Calculated properties

| compound | space group | functional | atomic volume [Å3/atom] |
|---|---|---|---|
| NbHfCa₂O₆ | P4/mmm | DFT-PBE | 13 |